- BaCdCu2O4 [Cmmm]: LDA+U (remark: doubtful: it includes the strain energy of another functional's geometry) energy of mixing from BaCu3O4 and BaCd3O4 in the Cmmm structure 61.16 meV/atom
- BaCd2CuO4 [#38]: r2SCAN (remark: doubtful: the cell and its end members may not have kept one structure) energy of mixing from BaCu3O4 and BaCd3O4 in the Cmmm structure 84.07 meV/atom